DFT results

ZrN/Al$_{0.75}$Sc$_{0.25}$N/ZrN stack in short circuit ((0001)-oriented wurtzite film, Zr-terminated (111) electrodes), ZrN in the rock-salt structure constrained to the film's in-plane cell, ordered alloy 8 cationic layers thick with minority cations along zigzag chains, one domain, sharp interfaces, polarization directed away from the electrode next to the first layer
functional: r2SCAN+rVV10
remark: not checked against measurements
out-of-plane polar cation-anion offset in cation plane 1: 0.69 Å
out-of-plane polar cation-anion offset in cation plane 2: 0.58 Å
out-of-plane polar cation-anion offset in cation plane 3: 0.57 Å
out-of-plane polar cation-anion offset in cation plane 4: 0.57 Å
out-of-plane polar cation-anion offset in cation plane 5: 0.58 Å
out-of-plane polar cation-anion offset in cation plane 6: 0.58 Å

HfN/AlN/HfN stack in short circuit ((0001)-oriented wurtzite film, N-terminated (111) electrodes), single-domain slab with 8 cation planes, rock-salt-structured HfN strained to match it, abrupt contacts, planes indexed in the direction of the polarization
functional: r2SCAN+rVV10
remark: not checked against measurements
out-of-plane polar cation-anion offset in cation plane 1: 0.54 Å
out-of-plane polar cation-anion offset in cation plane 2: 0.62 Å
out-of-plane polar cation-anion offset in cation plane 3: 0.61 Å
out-of-plane polar cation-anion offset in cation plane 4: 0.61 Å
out-of-plane polar cation-anion offset in cation plane 5: 0.61 Å
out-of-plane polar cation-anion offset in cation plane 6: 0.61 Å

Pt(001)/w-AlN(0001)/Pt(001) capacitor in short circuit, 8 cation monolayers numbered in the direction of the polarization, single-domain state, abrupt contacts to face-centred cubic Pt strained onto the film
functional: r2SCAN+rVV10
remark: not checked against measurements
out-of-plane polar cation-anion offset in cation plane 1: 0.51 Å
out-of-plane polar cation-anion offset in cation plane 2: 0.59 Å
out-of-plane polar cation-anion offset in cation plane 3: 0.59 Å
out-of-plane polar cation-anion offset in cation plane 4: 0.59 Å
out-of-plane polar cation-anion offset in cation plane 5: 0.59 Å
out-of-plane polar cation-anion offset in cation plane 6: 0.59 Å

shorted MIM structure with TiN(001) plates and a (001)-oriented P4mm KNbO$_3$ insulator, 17 cation planes thick, ending in KO, rock-salt TiN strained to fit the film, abrupt single-domain model, polarity named as it started, planes counted from the interface that the polarization points away from
functional: r2SCAN+rVV10
remark: not checked against measurements; the electrode is strained by up to 6.0%; the film lost most of its polarization as it relaxed
out-of-plane polar cation-anion offset in cation plane 1: 0.38 Å
out-of-plane polar cation-anion offset in cation plane 2: 0.19 Å
out-of-plane polar cation-anion offset in cation plane 3: 0.13 Å
out-of-plane polar cation-anion offset in cation plane 4: 0.17 Å
out-of-plane polar cation-anion offset in cation plane 5: 0.10 Å
out-of-plane polar cation-anion offset in cation plane 6: 0.14 Å

ferroelectric o-phase (Pca21) Hf$_{0.5}$Zr$_{0.5}$O$_2$ (111) layer between two grounded Ru (0001) contacts, 6 cation planes thick, ordered alloy, hcp Ru strained to fit the film, abrupt single-domain model, polarization counted from cubic fluorite, with 1/2 N added for each outermost cation at its top interface, polarized away from the top interface, planes counted from the interface that the polarization points away from
functional: r2SCAN+rVV10
remark: not checked against measurements
out-of-plane polar cation-anion offset in cation plane 1: 0.17 Å
out-of-plane polar cation-anion offset in cation plane 2: 0.16 Å
out-of-plane polar cation-anion offset in cation plane 3: 0.17 Å
out-of-plane polar cation-anion offset in cation plane 4: 0.17 Å
out-of-plane polar cation-anion offset in cation plane 5: 0.16 Å
out-of-plane polar cation-anion offset in cation plane 6: 0.21 Å

polar tetragonal (P4mm) KNbO$_3$(001) slab between the (001) faces of two short-circuited aluminum electrodes, 17 cation planes thick, ending in NbO2, fcc Al strained to fit the film, abrupt single-domain model, planes counted from the interface that the polarization points away from
functional: r2SCAN+rVV10
remark: not checked against measurements
out-of-plane polar cation-anion offset in cation plane 1: 0.28 Å
out-of-plane polar cation-anion offset in cation plane 2: 0.20 Å
out-of-plane polar cation-anion offset in cation plane 3: 0.21 Å
out-of-plane polar cation-anion offset in cation plane 4: 0.13 Å
out-of-plane polar cation-anion offset in cation plane 5: 0.18 Å
out-of-plane polar cation-anion offset in cation plane 6: 0.11 Å

a shorted capacitor of tetragonal (P4mm) BaTiO3 (001) between SrO-ended SrRuO3(001) electrodes, 13 cation planes thick, ending in TiO2, cubic perovskite SrRuO3 strained to fit the film, abrupt single-domain model, planes counted from the interface that the polarization points away from
functional: r2SCAN+rVV10
remark: not checked against measurements
out-of-plane polar cation-anion offset in cation plane 1: 0.08 Å
out-of-plane polar cation-anion offset in cation plane 2: 0.05 Å
out-of-plane polar cation-anion offset in cation plane 3: 0.06 Å
out-of-plane polar cation-anion offset in cation plane 4: 0.05 Å
out-of-plane polar cation-anion offset in cation plane 5: 0.07 Å
out-of-plane polar cation-anion offset in cation plane 6: 0.05 Å

NbN/Al$_{0.67}$Sc$_{0.33}$N/NbN stack in short circuit ((0001)-oriented wurtzite film, Nb-terminated (111) electrodes), NbN in the rock-salt structure constrained to the film's in-plane cell, ordered alloy 8 cationic layers thick with minority cations along zigzag chains, one domain, sharp interfaces, polarization directed away from the electrode next to the first layer
functional: r2SCAN+rVV10
remark: not checked against measurements; the electrode is strained by up to 5.0%
out-of-plane polar cation-anion offset in cation plane 1: 0.48 Å
out-of-plane polar cation-anion offset in cation plane 2: 0.48 Å
out-of-plane polar cation-anion offset in cation plane 3: 0.48 Å
out-of-plane polar cation-anion offset in cation plane 4: 0.48 Å
out-of-plane polar cation-anion offset in cation plane 5: 0.48 Å
out-of-plane polar cation-anion offset in cation plane 6: 0.48 Å

wurtzite Al$_{0.67}$Sc$_{0.33}$N(0001) capacitor with Zr(0001) electrodes under short-circuit boundary conditions, 8 cation planes thick, ordered alloy with zigzag chains of the rarer cation, hcp Zr strained to fit the film, single domain, planes counted from the interface that the polarization points away from
functional: r2SCAN+rVV10
remark: not checked against measurements; an interface reacted
out-of-plane polar cation-anion offset in cation plane 1: 1.73 Å
out-of-plane polar cation-anion offset in cation plane 2: 0.52 Å
out-of-plane polar cation-anion offset in cation plane 3: 0.50 Å
out-of-plane polar cation-anion offset in cation plane 4: 0.50 Å
out-of-plane polar cation-anion offset in cation plane 5: 0.51 Å
out-of-plane polar cation-anion offset in cation plane 6: 0.51 Å

Pca2_1 HfO$_2$(111) ferroelectric capacitor with N-terminated VN(111) electrodes under short-circuit boundary conditions, thickness 6 cation planes, NaCl-type VN strained to the film, abrupt single-domain model, cubic fluorite as the polarization reference, plane index starting at the interface that P points away from
functional: r2SCAN+rVV10
remark: not checked against measurements; the electrode is strained by up to 7.3%; an electrode reconstructed
out-of-plane polar cation-anion offset in cation plane 1: 0.18 Å
out-of-plane polar cation-anion offset in cation plane 2: 0.18 Å
out-of-plane polar cation-anion offset in cation plane 3: 0.18 Å
out-of-plane polar cation-anion offset in cation plane 4: 0.18 Å
out-of-plane polar cation-anion offset in cation plane 5: 0.18 Å
out-of-plane polar cation-anion offset in cation plane 6: 0.10 Å

a shorted capacitor of wurtzite Al0.75Sc0.25N (0001) between Ta-ended TaN(111) electrodes, 8 cation planes thick, ordered alloy with zigzag chains of the rarer cation, rock-salt TaN strained to fit the film, abrupt single-domain model, planes counted from the interface that the polarization points away from
functional: r2SCAN+rVV10
remark: not checked against measurements; an electrode reconstructed
out-of-plane polar cation-anion offset in cation plane 1: 0.54 Å
out-of-plane polar cation-anion offset in cation plane 2: 0.56 Å
out-of-plane polar cation-anion offset in cation plane 3: 0.55 Å
out-of-plane polar cation-anion offset in cation plane 4: 0.55 Å
out-of-plane polar cation-anion offset in cation plane 5: 0.55 Å
out-of-plane polar cation-anion offset in cation plane 6: 0.55 Å

shorted MIM structure with VN(001) plates and a (001)-oriented P4mm BaTiO$_3$ insulator, 17 cation planes thick, ending in TiO2, rock-salt VN strained to fit the film, abrupt single-domain model, planes counted from the interface that the polarization points away from
functional: r2SCAN+rVV10
remark: not checked against measurements
out-of-plane polar cation-anion offset in cation plane 1: 0.17 Å
out-of-plane polar cation-anion offset in cation plane 2: 0.11 Å
out-of-plane polar cation-anion offset in cation plane 3: 0.15 Å
out-of-plane polar cation-anion offset in cation plane 4: 0.13 Å
out-of-plane polar cation-anion offset in cation plane 5: 0.14 Å
out-of-plane polar cation-anion offset in cation plane 6: 0.12 Å

polar tetragonal (P4mm) BaTiO$_3$(001) slab between the (001) faces of two short-circuited gold electrodes, 17 cation planes thick, ending in TiO2, fcc Au strained to fit the film, abrupt single-domain model, planes counted from the interface that the polarization points away from
functional: r2SCAN+rVV10
remark: not checked against measurements
out-of-plane polar cation-anion offset in cation plane 1: 0.11 Å
out-of-plane polar cation-anion offset in cation plane 2: 0.05 Å
out-of-plane polar cation-anion offset in cation plane 3: 0.12 Å
out-of-plane polar cation-anion offset in cation plane 4: 0.08 Å
out-of-plane polar cation-anion offset in cation plane 5: 0.11 Å
out-of-plane polar cation-anion offset in cation plane 6: 0.08 Å

polar tetragonal (P4mm) PbTiO$_3$(001) slab between the (001) faces of two short-circuited platinum electrodes, 17 cation planes thick, ending in PbO, fcc Pt strained to fit the film, abrupt single-domain model, with Sr in place of all the outermost cations at its top interface, polarized toward the top interface, planes counted from the interface that the polarization points away from
functional: r2SCAN+rVV10
remark: not checked against measurements
out-of-plane polar cation-anion offset in cation plane 1: 0.38 Å
out-of-plane polar cation-anion offset in cation plane 2: 0.21 Å
out-of-plane polar cation-anion offset in cation plane 3: 0.31 Å
out-of-plane polar cation-anion offset in cation plane 4: 0.24 Å
out-of-plane polar cation-anion offset in cation plane 5: 0.30 Å
out-of-plane polar cation-anion offset in cation plane 6: 0.24 Å

(001)-oriented ferroelectric PbTiO$_3$ film (P4mm) sandwiched between short-circuited iridium-terminated IrAl(001) electrodes, 16 cation planes thick, ending in TiO2 below and PbO above, CsCl-type IrAl strained to fit the film, abrupt single-domain model, polarized toward the top interface, planes counted from the interface that the polarization points away from
functional: r2SCAN+rVV10
remark: not checked against measurements; the electrode is strained by up to 8.3%
out-of-plane polar cation-anion offset in cation plane 1: 0.32 Å
out-of-plane polar cation-anion offset in cation plane 2: 0.45 Å
out-of-plane polar cation-anion offset in cation plane 3: 0.34 Å
out-of-plane polar cation-anion offset in cation plane 4: 0.47 Å
out-of-plane polar cation-anion offset in cation plane 5: 0.34 Å
out-of-plane polar cation-anion offset in cation plane 6: 0.48 Å

Al(111)/w-Al$_{0.67}$Sc$_{0.33}$N(0001)/Al(111) capacitor in short circuit, 8 cation planes thick, ordered alloy with zigzag chains of the rarer cation, fcc Al strained to fit the film, abrupt single-domain model, with 1/3 N removed for each outermost cation at its top interface, polarized toward the top interface, planes counted from the interface that the polarization points away from
functional: r2SCAN+rVV10
remark: not checked against measurements; an electrode reconstructed
out-of-plane polar cation-anion offset in cation plane 1: 0.47 Å
out-of-plane polar cation-anion offset in cation plane 2: 0.49 Å
out-of-plane polar cation-anion offset in cation plane 3: 0.50 Å
out-of-plane polar cation-anion offset in cation plane 4: 0.49 Å
out-of-plane polar cation-anion offset in cation plane 5: 0.49 Å
out-of-plane polar cation-anion offset in cation plane 6: 0.49 Å

short-circuited NiSi$_2$(110)/wurtzite AlN(0001)/NiSi$_2$(110) capacitor, 8 cation planes thick, fluorite-type NiSi2 strained to fit the film, abrupt single-domain model, planes counted from the interface that the polarization points away from
functional: r2SCAN+rVV10
remark: not checked against measurements; an electrode reconstructed
out-of-plane polar cation-anion offset in cation plane 1: 0.58 Å
out-of-plane polar cation-anion offset in cation plane 2: 0.60 Å
out-of-plane polar cation-anion offset in cation plane 3: 0.60 Å
out-of-plane polar cation-anion offset in cation plane 4: 0.60 Å
out-of-plane polar cation-anion offset in cation plane 5: 0.60 Å
out-of-plane polar cation-anion offset in cation plane 6: 0.60 Å

(001)-oriented ferroelectric PbTiO$_3$ film (P4mm) sandwiched between short-circuited rhodium-terminated RhAl(001) electrodes, 16 cation planes thick, ending in TiO2 below and PbO above, CsCl-type RhAl strained to fit the film, abrupt single-domain model, polarized toward the top interface, planes counted from the interface that the polarization points away from
functional: r2SCAN+rVV10
remark: not checked against measurements; the electrode is strained by up to 7.8%
out-of-plane polar cation-anion offset in cation plane 1: 0.33 Å
out-of-plane polar cation-anion offset in cation plane 2: 0.41 Å
out-of-plane polar cation-anion offset in cation plane 3: 0.33 Å
out-of-plane polar cation-anion offset in cation plane 4: 0.44 Å
out-of-plane polar cation-anion offset in cation plane 5: 0.33 Å
out-of-plane polar cation-anion offset in cation plane 6: 0.45 Å

shorted MIM structure with TiN(001) plates and a (001)-oriented P4mm PbTiO$_3$ insulator, 16 cation planes thick, ending in TiO2 below and PbO above, rock-salt TiN strained to fit the film, abrupt single-domain model, polarized toward the top interface, planes counted from the interface that the polarization points away from
functional: r2SCAN+rVV10
remark: not checked against measurements; the electrode is strained by up to 8.1%
out-of-plane polar cation-anion offset in cation plane 1: 0.39 Å
out-of-plane polar cation-anion offset in cation plane 2: 0.48 Å
out-of-plane polar cation-anion offset in cation plane 3: 0.35 Å
out-of-plane polar cation-anion offset in cation plane 4: 0.48 Å
out-of-plane polar cation-anion offset in cation plane 5: 0.34 Å
out-of-plane polar cation-anion offset in cation plane 6: 0.47 Å

Au(111)/w-AlN(0001)/Au(111) capacitor in short circuit, 8 cation monolayers numbered in the direction of the polarization, single-domain state, abrupt contacts to face-centred cubic Au strained onto the film
functional: r2SCAN+rVV10
remark: not checked against measurements; the electrode is strained by up to 6.6%
out-of-plane polar cation-anion offset in cation plane 1: 0.50 Å
out-of-plane polar cation-anion offset in cation plane 2: 0.57 Å
out-of-plane polar cation-anion offset in cation plane 3: 0.57 Å
out-of-plane polar cation-anion offset in cation plane 4: 0.57 Å
out-of-plane polar cation-anion offset in cation plane 5: 0.57 Å
out-of-plane polar cation-anion offset in cation plane 6: 0.57 Å

tetragonal (P4mm) PbTiO$_3$(001) sandwiched between RuO$_2$-terminated SrRuO$_3$(001) electrodes under short-circuit conditions, 17 cation planes thick, ending in PbO, cubic perovskite SrRuO3 strained to fit the film, abrupt single-domain model, planes counted from the interface that the polarization points away from
functional: r2SCAN+rVV10
remark: not checked against measurements
out-of-plane polar cation-anion offset in cation plane 1: 0.31 Å
out-of-plane polar cation-anion offset in cation plane 2: 0.24 Å
out-of-plane polar cation-anion offset in cation plane 3: 0.33 Å
out-of-plane polar cation-anion offset in cation plane 4: 0.25 Å
out-of-plane polar cation-anion offset in cation plane 5: 0.32 Å
out-of-plane polar cation-anion offset in cation plane 6: 0.26 Å

a shorted capacitor of wurtzite Al0.67Sc0.33N (0001) between Pt(111) electrodes, 16 cation planes thick, ordered alloy with zigzag chains of the rarer cation, fcc Pt strained to fit the film, abrupt single-domain model, planes counted from the interface that the polarization points away from
functional: r2SCAN+rVV10
remark: not checked against measurements
out-of-plane polar cation-anion offset in cation plane 1: 0.44 Å
out-of-plane polar cation-anion offset in cation plane 2: 0.51 Å
out-of-plane polar cation-anion offset in cation plane 3: 0.51 Å
out-of-plane polar cation-anion offset in cation plane 4: 0.51 Å
out-of-plane polar cation-anion offset in cation plane 5: 0.51 Å
out-of-plane polar cation-anion offset in cation plane 6: 0.51 Å

a shorted capacitor of wurtzite Al0.67Sc0.33N (0001) between Ti-ended TiN(111) electrodes, 10 cation planes thick, ordered alloy with zigzag chains of the rarer cation, rock-salt TiN strained to fit the film, abrupt single-domain model, planes counted from the interface that the polarization points away from
functional: r2SCAN+rVV10
remark: not checked against measurements; the electrode is strained by up to 5.6%
out-of-plane polar cation-anion offset in cation plane 1: 0.63 Å
out-of-plane polar cation-anion offset in cation plane 2: 0.52 Å
out-of-plane polar cation-anion offset in cation plane 3: 0.53 Å
out-of-plane polar cation-anion offset in cation plane 4: 0.53 Å
out-of-plane polar cation-anion offset in cation plane 5: 0.53 Å
out-of-plane polar cation-anion offset in cation plane 6: 0.53 Å